Relaxed structures from a DFT study of atomic I adsorbed on Ru(0001) precovered with 1.3 dmbd per nm²

They can include metastable forms and reference structures, such as a clean host or a free molecule. Learned potentials proposed many of the starting structures, and made any amorphous part.

A slab (C12H20IRu100), relaxed in rev-vdW-DF2 with the first 50 atoms held:
133
Lattice="13.5531 0 0 -6.7765 11.7373 0 0 0 25" pbc="T T F"
Ru 0 1.565 6
Ru 2.711 1.565 6
Ru 5.421 1.565 6
Ru 8.132 1.565 6
Ru 10.842 1.565 6
Ru -1.355 3.912 6
Ru 1.355 3.912 6
Ru 4.066 3.912 6
Ru 6.777 3.912 6
Ru 9.487 3.912 6
Ru -2.711 6.26 6
Ru 0 6.26 6
Ru 2.711 6.26 6
Ru 5.421 6.26 6
Ru 8.132 6.26 6
Ru -4.066 8.607 6
Ru -1.355 8.607 6
Ru 1.355 8.607 6
Ru 4.066 8.607 6
Ru 6.776 8.607 6
Ru -5.421 10.955 6
Ru -2.711 10.955 6
Ru 0 10.955 6
Ru 2.711 10.955 6
Ru 5.421 10.955 6
Ru 1.355 0.782 8.138
Ru 4.066 0.782 8.138
Ru 6.777 0.782 8.138
Ru 9.487 0.782 8.138
Ru 12.198 0.782 8.138
Ru 0 3.13 8.138
Ru 2.711 3.13 8.138
Ru 5.421 3.13 8.138
Ru 8.132 3.13 8.138
Ru 10.843 3.13 8.138
Ru -1.355 5.477 8.138
Ru 1.355 5.477 8.138
Ru 4.066 5.477 8.138
Ru 6.777 5.477 8.138
Ru 9.487 5.477 8.138
Ru -2.711 7.825 8.138
Ru 0 7.825 8.138
Ru 2.711 7.825 8.138
Ru 5.421 7.825 8.138
Ru 8.132 7.825 8.138
Ru -4.066 10.172 8.138
Ru -1.355 10.172 8.138
Ru 1.355 10.172 8.138
Ru 4.066 10.172 8.138
Ru 6.777 10.172 8.138
Ru -2.712 6.258 10.235
Ru 6.774 8.608 10.246
Ru 0 1.569 10.27
Ru 2.716 1.568 10.258
Ru 5.416 1.574 10.276
Ru 8.127 1.575 10.273
Ru 10.847 1.567 10.277
Ru -1.354 3.917 10.284
Ru 1.368 3.903 10.278
Ru 4.059 3.911 10.266
Ru 6.775 3.914 10.277
Ru 9.483 3.904 10.268
Ru -0.003 6.26 10.287
Ru 2.705 6.268 10.271
Ru 5.432 6.276 10.277
Ru 8.133 6.267 10.293
Ru -4.057 8.598 10.281
Ru -1.362 8.606 10.266
Ru 1.356 8.61 10.282
Ru 4.067 8.609 10.273
Ru -5.425 10.961 10.275
Ru -2.7 10.955 10.282
Ru -0.001 10.954 10.286
Ru 2.712 10.956 10.262
Ru 5.42 10.954 10.288
Ru 4.077 0.746 12.333
Ru 1.322 0.802 12.319
Ru 6.759 0.783 12.323
Ru 12.243 0.808 12.331
Ru -0.022 3.136 12.331
Ru 8.172 3.124 12.327
Ru 10.852 3.103 12.332
Ru 1.329 5.5 12.326
Ru 4.09 5.536 12.34
Ru 0.027 7.83 12.335
Ru 2.713 7.788 12.33
Ru 5.418 7.849 12.329
Ru -4.077 10.213 12.343
Ru -1.336 10.18 12.331
Ru 6.772 10.192 12.334
Ru 9.48 0.818 12.363
Ru 2.685 3.132 12.426
Ru 5.423 3.151 12.407
Ru 9.481 5.443 12.351
Ru -1.324 5.474 12.353
Ru 6.775 5.497 12.35
Ru -2.681 7.809 12.439
Ru 1.325 10.162 12.367
Ru 4.087 10.155 12.363
Ru 8.143 7.847 12.46
C 5.301 4.631 14.125
C -2.884 6.346 14.097
H 9.812 5.574 14.232
C -5.167 9.287 14.151
H 4.42 5.319 14.334
H -4.312 10.058 14.252
C 5.137 3.237 14.549
H 6.208 5.127 14.537
C -3.271 7.693 14.506
C 8.796 7.941 14.524
C 3.789 2.671 14.632
C 2.593 3.454 14.599
H -1.976 5.912 14.57
H 7.492 9.706 14.649
I 2.714 10.964 14.577
H 4.321 0.524 14.652
H 2.642 4.524 14.819
H 1.698 2.972 15.002
H 2.632 0.909 15.125
H 7.21 3.077 15.134
C 3.67 1.264 15.172
H 6.333 1.543 15.242
C 6.238 2.629 15.392
H -1.358 8.176 15.404
H -2.526 9.511 15.445
H 8.137 6.125 15.53
H 6.908 7.415 15.455
C -2.423 8.418 15.531
C 7.983 7.213 15.576
H 3.996 1.25 16.23
H 6.048 2.81 16.468
H 8.284 7.55 16.587
H -2.728 8.128 16.555

A slab (C12H20IRu100), relaxed in rev-vdW-DF2 with the first 50 atoms held:
133
Lattice="13.5531 0 0 -6.7765 11.7373 0 0 0 25" pbc="T T F"
Ru 0 1.565 6
Ru 2.711 1.565 6
Ru 5.421 1.565 6
Ru 8.132 1.565 6
Ru 10.842 1.565 6
Ru -1.355 3.912 6
Ru 1.355 3.912 6
Ru 4.066 3.912 6
Ru 6.777 3.912 6
Ru 9.487 3.912 6
Ru -2.711 6.26 6
Ru 0 6.26 6
Ru 2.711 6.26 6
Ru 5.421 6.26 6
Ru 8.132 6.26 6
Ru -4.066 8.607 6
Ru -1.355 8.607 6
Ru 1.355 8.607 6
Ru 4.066 8.607 6
Ru 6.776 8.607 6
Ru -5.421 10.955 6
Ru -2.711 10.955 6
Ru 0 10.955 6
Ru 2.711 10.955 6
Ru 5.421 10.955 6
Ru 1.355 0.782 8.138
Ru 4.066 0.782 8.138
Ru 6.777 0.782 8.138
Ru 9.487 0.782 8.138
Ru 12.198 0.782 8.138
Ru 0 3.13 8.138
Ru 2.711 3.13 8.138
Ru 5.421 3.13 8.138
Ru 8.132 3.13 8.138
Ru 10.843 3.13 8.138
Ru -1.355 5.477 8.138
Ru 1.355 5.477 8.138
Ru 4.066 5.477 8.138
Ru 6.777 5.477 8.138
Ru 9.487 5.477 8.138
Ru -2.711 7.825 8.138
Ru 0 7.825 8.138
Ru 2.711 7.825 8.138
Ru 5.421 7.825 8.138
Ru 8.132 7.825 8.138
Ru -4.066 10.172 8.138
Ru -1.355 10.172 8.138
Ru 1.355 10.172 8.138
Ru 4.066 10.172 8.138
Ru 6.777 10.172 8.138
Ru -0.003 1.565 10.271
Ru 2.712 1.569 10.278
Ru 5.425 1.564 10.283
Ru 8.145 1.56 10.289
Ru 10.84 1.561 10.266
Ru -1.351 3.919 10.275
Ru 1.359 3.913 10.277
Ru 4.071 3.913 10.265
Ru 6.775 3.918 10.277
Ru 9.475 3.923 10.265
Ru 2.722 6.25 10.279
Ru -2.714 6.264 10.273
Ru 0.005 6.261 10.279
Ru 5.418 6.256 10.268
Ru 8.131 6.258 10.267
Ru -4.064 8.606 10.284
Ru -1.357 8.609 10.263
Ru 1.357 8.605 10.284
Ru 4.061 8.608 10.283
Ru 6.782 8.619 10.28
Ru -5.425 10.96 10.268
Ru -2.71 10.959 10.276
Ru 0.003 10.96 10.268
Ru 2.716 10.958 10.27
Ru 5.42 10.963 10.263
Ru 1.404 0.774 12.333
Ru 4.055 0.785 12.334
Ru 6.767 0.789 12.329
Ru 2.694 3.113 12.325
Ru 5.427 3.09 12.335
Ru 8.133 3.139 12.322
Ru 10.848 3.186 12.339
Ru -1.352 5.478 12.325
Ru 1.341 5.466 12.331
Ru 9.517 5.46 12.325
Ru 2.687 7.832 12.322
Ru 5.446 7.877 12.339
Ru 8.14 7.851 12.35
Ru 4.061 10.137 12.332
Ru -4.111 10.198 12.326
Ru 1.373 10.174 12.318
Ru 6.807 10.198 12.328
Ru 9.46 0.789 12.439
Ru 12.203 0.795 12.407
Ru 0.023 3.158 12.36
Ru 4.04 5.479 12.44
Ru 6.782 5.49 12.415
Ru -2.726 7.812 12.366
Ru 0.031 7.816 12.365
Ru -1.352 10.208 12.363
C 12.083 2.286 14.11
C 6.655 6.965 14.126
H 11.2 2.977 14.312
H 5.774 7.661 14.316
C 11.913 0.897 14.548
H -0.563 2.787 14.522
C 6.461 5.575 14.549
H 7.56 7.455 14.548
C 10.562 0.332 14.631
C 9.369 1.118 14.612
H 5.598 2.873 14.626
C 5.098 5.031 14.621
C 3.918 5.836 14.606
I -1.362 8.627 14.58
H 4.316 9.924 14.633
H 9.428 2.186 14.841
H 3.985 6.905 14.83
H 8.474 0.637 15.019
H 3.013 5.37 15.006
H 3.919 3.275 15.099
H 2.636 10.299 15.129
H 0.426 0.751 15.162
C 4.958 3.622 15.152
H 8.519 5.385 15.174
C 3.671 10.661 15.168
H 7.604 3.868 15.287
H 6.334 10.949 15.256
C 13.006 0.297 15.406
C 7.534 4.958 15.42
H 5.285 3.59 16.209
H 4.011 10.638 16.221
H 12.797 0.477 16.478
H 7.327 5.157 16.489

A slab (C12H20IRu100), relaxed in rev-vdW-DF2 with the first 50 atoms held:
133
Lattice="13.5531 0 0 -6.7765 11.7373 0 0 0 25" pbc="T T F"
Ru 0 1.565 6
Ru 2.711 1.565 6
Ru 5.421 1.565 6
Ru 8.132 1.565 6
Ru 10.842 1.565 6
Ru -1.355 3.912 6
Ru 1.355 3.912 6
Ru 4.066 3.912 6
Ru 6.777 3.912 6
Ru 9.487 3.912 6
Ru -2.711 6.26 6
Ru 0 6.26 6
Ru 2.711 6.26 6
Ru 5.421 6.26 6
Ru 8.132 6.26 6
Ru -4.066 8.607 6
Ru -1.355 8.607 6
Ru 1.355 8.607 6
Ru 4.066 8.607 6
Ru 6.776 8.607 6
Ru -5.421 10.955 6
Ru -2.711 10.955 6
Ru 0 10.955 6
Ru 2.711 10.955 6
Ru 5.421 10.955 6
Ru 1.355 0.782 8.138
Ru 4.066 0.782 8.138
Ru 6.777 0.782 8.138
Ru 9.487 0.782 8.138
Ru 12.198 0.782 8.138
Ru 0 3.13 8.138
Ru 2.711 3.13 8.138
Ru 5.421 3.13 8.138
Ru 8.132 3.13 8.138
Ru 10.843 3.13 8.138
Ru -1.355 5.477 8.138
Ru 1.355 5.477 8.138
Ru 4.066 5.477 8.138
Ru 6.777 5.477 8.138
Ru 9.487 5.477 8.138
Ru -2.711 7.825 8.138
Ru 0 7.825 8.138
Ru 2.711 7.825 8.138
Ru 5.421 7.825 8.138
Ru 8.132 7.825 8.138
Ru -4.066 10.172 8.138
Ru -1.355 10.172 8.138
Ru 1.355 10.172 8.138
Ru 4.066 10.172 8.138
Ru 6.777 10.172 8.138
Ru 2.71 1.565 10.234
Ru -4.068 8.603 10.245
Ru -0.02 1.568 10.267
Ru 5.422 1.558 10.266
Ru 8.132 1.565 10.272
Ru 10.84 1.565 10.274
Ru -1.355 3.914 10.271
Ru 1.36 3.91 10.282
Ru 4.066 3.906 10.283
Ru 6.787 3.903 10.281
Ru 9.481 3.912 10.267
Ru 2.713 6.247 10.263
Ru -2.709 6.266 10.283
Ru 0.004 6.258 10.278
Ru 5.42 6.26 10.281
Ru 8.125 6.264 10.272
Ru -1.35 8.602 10.273
Ru 1.353 8.601 10.272
Ru 4.072 8.602 10.274
Ru 6.785 8.612 10.278
Ru -5.415 10.948 10.283
Ru 2.713 10.949 10.293
Ru -2.714 10.967 10.282
Ru 0.003 10.968 10.272
Ru 5.427 10.957 10.279
Ru 1.315 0.788 12.345
Ru 6.76 0.782 12.32
Ru 9.483 0.771 12.339
Ru 12.224 0.775 12.327
Ru 0.01 3.136 12.322
Ru 5.425 3.139 12.328
Ru 1.361 5.453 12.331
Ru 4.075 5.458 12.33
Ru 6.748 5.495 12.329
Ru 9.5 5.531 12.341
Ru -2.702 7.836 12.336
Ru -0.002 7.777 12.33
Ru 2.714 7.788 12.343
Ru 5.467 7.811 12.336
Ru 8.104 7.821 12.335
Ru -1.327 10.157 12.343
Ru 1.342 10.171 12.347
Ru 6.777 10.164 12.339
Ru 8.103 3.138 12.431
Ru 10.849 3.145 12.4
Ru 2.715 3.151 12.356
Ru -1.329 5.505 12.357
Ru -4.038 10.164 12.445
Ru 4.101 10.169 12.357
Ru 4.064 0.813 12.456
C 2.674 1.337 14.109
C 10.726 4.642 14.115
C -2.682 9.631 14.142
H 1.576 0.978 14.229
H 9.841 5.332 14.316
H -1.592 9.989 14.26
C 3.641 0.324 14.515
H 9.741 0.556 14.494
C 10.55 3.251 14.535
H -1.924 5.138 14.536
C -3.659 10.648 14.514
H 2.747 2.335 14.591
C 9.195 2.693 14.598
C 8 3.475 14.603
H -2.766 8.642 14.633
I 2.706 9.289 14.586
H 8.049 4.542 14.84
H 8.05 0.897 15.022
H 7.108 2.986 15.003
C 9.084 1.263 15.064
H 11.735 1.551 15.234
H -0.945 3.091 15.16
C 11.633 2.635 15.394
H -5.055 9.249 15.405
H -5.612 10.932 15.439
H 5.58 0.062 15.472
H 4.981 1.738 15.461
C -4.723 10.29 15.531
C 4.677 0.685 15.56
H 9.446 1.171 16.105
H 11.42 2.806 16.467
H 4.264 0.538 16.576
H -4.323 10.407 16.557

A slab (C12H20IRu100), relaxed in rev-vdW-DF2 with the first 50 atoms held:
133
Lattice="13.5531 0 0 -6.7765 11.7373 0 0 0 25" pbc="T T F"
Ru 0 1.565 6
Ru 2.711 1.565 6
Ru 5.421 1.565 6
Ru 8.132 1.565 6
Ru 10.842 1.565 6
Ru -1.355 3.912 6
Ru 1.355 3.912 6
Ru 4.066 3.912 6
Ru 6.777 3.912 6
Ru 9.487 3.912 6
Ru -2.711 6.26 6
Ru 0 6.26 6
Ru 2.711 6.26 6
Ru 5.421 6.26 6
Ru 8.132 6.26 6
Ru -4.066 8.607 6
Ru -1.355 8.607 6
Ru 1.355 8.607 6
Ru 4.066 8.607 6
Ru 6.776 8.607 6
Ru -5.421 10.955 6
Ru -2.711 10.955 6
Ru 0 10.955 6
Ru 2.711 10.955 6
Ru 5.421 10.955 6
Ru 1.355 0.782 8.138
Ru 4.066 0.782 8.138
Ru 6.777 0.782 8.138
Ru 9.487 0.782 8.138
Ru 12.198 0.782 8.138
Ru 0 3.13 8.138
Ru 2.711 3.13 8.138
Ru 5.421 3.13 8.138
Ru 8.132 3.13 8.138
Ru 10.843 3.13 8.138
Ru -1.355 5.477 8.138
Ru 1.355 5.477 8.138
Ru 4.066 5.477 8.138
Ru 6.777 5.477 8.138
Ru 9.487 5.477 8.138
Ru -2.711 7.825 8.138
Ru 0 7.825 8.138
Ru 2.711 7.825 8.138
Ru 5.421 7.825 8.138
Ru 8.132 7.825 8.138
Ru -4.066 10.172 8.138
Ru -1.355 10.172 8.138
Ru 1.355 10.172 8.138
Ru 4.066 10.172 8.138
Ru 6.777 10.172 8.138
Ru 0 1.571 10.276
Ru 2.713 1.564 10.279
Ru 5.43 1.557 10.284
Ru 8.127 1.563 10.268
Ru 10.844 1.565 10.274
Ru -1.353 3.914 10.286
Ru 1.358 3.91 10.277
Ru 4.069 3.912 10.276
Ru 6.772 3.911 10.283
Ru 9.49 3.925 10.274
Ru -2.717 6.261 10.266
Ru 0.001 6.26 10.264
Ru 2.719 6.259 10.269
Ru 5.428 6.261 10.272
Ru 8.131 6.266 10.267
Ru -4.069 8.609 10.274
Ru -1.353 8.613 10.276
Ru 1.356 8.604 10.293
Ru 4.079 8.602 10.289
Ru 6.774 8.607 10.266
Ru -5.419 10.962 10.267
Ru -2.708 10.956 10.275
Ru 0.004 10.959 10.259
Ru 2.711 10.96 10.276
Ru 5.411 10.965 10.262
Ru 1.359 0.828 12.34
Ru 4.041 0.777 12.332
Ru 12.234 0.776 12.33
Ru 0.01 3.086 12.334
Ru 2.73 3.125 12.335
Ru 5.383 3.138 12.327
Ru 8.158 3.178 12.34
Ru 6.777 5.445 12.334
Ru 4.059 5.452 12.324
Ru 9.506 5.499 12.325
Ru -2.704 7.838 12.317
Ru 2.734 7.843 12.324
Ru 1.367 10.144 12.33
Ru -1.376 10.166 12.322
Ru 4.062 10.179 12.323
Ru 6.787 10.229 12.338
Ru 6.75 0.784 12.44
Ru 9.491 0.797 12.411
Ru 10.854 3.146 12.352
Ru -1.383 5.471 12.362
Ru 1.388 5.463 12.36
Ru -0.011 7.84 12.359
Ru 5.399 7.833 12.432
Ru 8.136 7.836 12.404
Ru -4.042 10.196 12.361
C 9.36 2.26 14.127
C 8.012 9.341 14.112
H 8.48 2.958 14.316
H 7.127 10.029 14.316
C 9.164 0.87 14.547
C 7.849 7.948 14.542
H -4.637 9.845 14.527
C 7.8 0.326 14.612
C 6.621 1.133 14.607
H 10.266 2.749 14.55
H 7.041 5.228 14.591
I 0.022 6.249 14.586
C 6.503 7.373 14.621
C 5.302 8.149 14.607
H 1.519 9.902 14.587
H 6.692 2.2 14.839
H 5.354 9.217 14.838
H 5.715 0.666 15.002
H 4.413 7.659 15.014
H 5.362 5.593 15.109
C 6.396 5.958 15.14
H -3.636 7.811 15.146
H -0.159 10.304 15.074
C 0.883 10.648 15.125
H 11.219 0.679 15.181
H 9.058 6.265 15.238
H 3.53 10.897 15.278
C 10.234 0.249 15.418
C 8.948 7.349 15.393
H 6.752 5.918 16.187
H 1.217 10.597 16.179
H 10.02 0.44 16.488
H 8.746 7.524 16.468
